Simulation summary

When the SiON wet-etch step in which F⁻ cleaves the Si-N bond of the model cluster Si(OSiH3)(NH2)2-NHSiH3 in water (associative attack at 1 molar etchant, with 3 more water molecules included explicitly) is calculated with ωB97M-V/C-PCM//B3LYP-D4 (remark: this method missed its lab check), the ΔG(separated reactants → reactant complex) at 25 °C is 33.6 kJ/mol, the Gibbs free energy of the first transition state (Si-F bond formation) relative to the separated reactants at 25 °C is 54.9 kJ/mol, the ΔG of the first intermediate (adduct) vs. separated reactants at 25 °C is 27.4 kJ/mol, the Gibbs energy ΔG of the 2nd intermediate (addition complex) relative to the infinitely separated reactants at 25 °C is 71.8 kJ/mol, the relative Gibbs energy of TS3 (Si-N scission, 25 °C, separated reactants = 0) is 78.7 kJ/mol and the ΔG of the product complex vs. separated reactants (25 °C) is 11.8 kJ/mol.
We ran r2SCAN-D4/SMD//B3LYP-D4 on the aqueous cleavage of the B-F bond of [B(OH)F2-F]⁻ by acid hydrolysis with H3O⁺ (3 further explicit waters, etchant at 1 mol/L, dissociative path) (remark: this method missed its lab check) and found that its ΔG(separated reactants → reactant complex) at 25 °C is 4.2 kJ/mol, its Gibbs energy of the first transition state relative to the separated reactants (B-F breaks and H transfer, 25 °C) is 62.9 kJ/mol, its free energy of the bond-cleaved intermediate (no replacement group bound) with respect to the isolated reactants at 25 °C is 63.6 kJ/mol and its ΔG of the product complex vs. separated reactants (25 °C) is 24.2 kJ/mol.
When Si–O bond cleavage in SiH(OH)2–OSiH3 (hydrogen silsesquioxane cluster model) by HF with H3O⁺ in aqueous solution (microsolvated by 3 additional H2O, c(preassociated etchant) = 1 mol/L, associative path) is calculated with ωB97M-V/C-PCM//B3LYP-D4 (remark: this method missed its lab check), the ΔG(separated reactants → reactant complex) at 25 °C is 33.4 kJ/mol, the activation free energy ΔG‡ from the isolated reactants to TS1 at 25 °C (H transfer with formation of the Si-F bond) is 66.8 kJ/mol, the ΔG of the first intermediate (adduct) vs. separated reactants at 25 °C is 51.2 kJ/mol, the ΔG of TS2 vs. separated reactants (H transfer, 25 °C) is 54.2 kJ/mol, the Gibbs energy ΔG of the 2nd intermediate (addition complex) relative to the infinitely separated reactants at 25 °C is 34.7 kJ/mol and the ΔG of the product complex vs. separated reactants (25 °C) is 11.3 kJ/mol.
When the splitting of the silicon–hydrogen bond of Si(GeH3)(SiH3)2–H (a cluster mimicking SiGe) by the OH⁻ anion in water (associative attack at 1 molar etchant, with 3 more water molecules included explicitly) is calculated with ωB97M-V/SMD//B3LYP-D4 (remark: this method missed its lab check), the ΔG(separated reactants → reactant complex) at 25 °C is 31.5 kJ/mol, the Gibbs free energy of the first transition state (Si-O bond formation) relative to the separated reactants at 25 °C is 53.2 kJ/mol, the free energy of the adduct intermediate relative to the isolated reactants at 25 °C is 22.3 kJ/mol, the Gibbs free energy ΔG at 25 °C of the second transition state, in which the Si–H bond breaks and hydrogen is transferred, referenced to infinitely separated reactants is 77.6 kJ/mol and the ΔG of the product complex vs. separated reactants (25 °C) is -52.0 kJ/mol.